Crystal, Symmetry, System, Theory, Remark, Energy of formation [eV]
ZrRh8Sb2, Immm, "neutral Sb vacancy, 33-atom cell, from the pure elements", GGA-PBEsol, -, 4.2
rhombohedral CaCrF6, "R-3, no. 148", "neutral F-site vacancy, relative to the pure elements, supercell of 32 atoms", HSE, doubtful: it includes the strain energy of another functional's geometry, 2.6
cubic Cs2SnHgBr6, "Fm-3m, no. 225", "neutral Sn-site vacancy, relative to the pure elements, supercell of 40 atoms", PET-OMat-S+D3(BJ) (machine-learned potential), -, 1.4
orthorhombic P, "Amm2, no. 38", "neutral H interstitial, relative to the pure elements, supercell of 24 atoms", rVV10, -, 0.5
Sc2CrPt9, P4/mmm, "neutral Pt-on-Sc antisite, 24-atom cell, from the pure elements", r²SCAN, -, 4.5
orthorhombic YTaN2O, "Pmc21, no. 26", "neutral O-site vacancy, relative to the pure elements, supercell of 40 atoms", GGA-PBEsol, -, 5.1
Sc2GaAl3N6, P3m1, "neutral N vacancy (site 3 of 6), 48-atom cell, from the pure elements", optB86b-vdW, doubtful: it includes the strain energy of another functional's geometry, 3.2
orthorhombic Hf2TiNi4Ge4, "Immm, no. 71", "neutral Ge-site vacancy (9-fold site), relative to the pure elements, supercell of 33 atoms", HSE, doubtful: it includes the strain energy of another functional's geometry, 2.7
monoclinic Zn5S2SeTe2, "Cm, no. 8", "neutral Se interstitial, relative to the pure elements, supercell of 30 atoms", HSE, -, 1.9
tetragonal PtSe, "P42/m, no. 84", "neutral Pt-site vacancy (site 2 of 3), in the platinum-rich limit, using a cell of 32 atoms", GGA-PBEsol, -, 1.4
rhombohedral ScHf4N5, "R-3m, no. 166", "neutral N-site vacancy (site 3 of 3), relative to the pure elements, supercell of 30 atoms", PET-MAD-S 1.6 (machine-learned potential), -, 4.2
monoclinic GaAl5P3As3, "Pm, no. 6", "neutral As-site vacancy (site 1 of 3), relative to the pure elements, supercell of 24 atoms", PBEsol+D3(BJ), doubtful: it includes the strain energy of another functional's geometry, 3.9